Simulation summary

We ran r²SCAN on vacancy-mediated migration of potassium in WC in P-6m2 (occupying the W lattice site, associated with a missing W atom) and found that its net atomic charge of K from Bader analysis, lowest-energy state is 0.64 e, its μ(K) in the lowest-energy state is 0 Bohr magnetons, its relaxation volume in the lowest-energy state is 7.3 Å3 and its shortest K-C distance in the lowest-energy state is 2.32 Å.